orthorhombic AlSiP3 in Pnma, #62, self-trapped hole by r²SCAN (remark: no self-trapped carrier was found) → polaron self-trapping energy 0.00 eV
orthorhombic ZnAg2SiS4 in Pmn21, #31, self-trapped electron by r²SCAN (remark: no self-trapped carrier was found) → polaron self-trapping energy 0.00 eV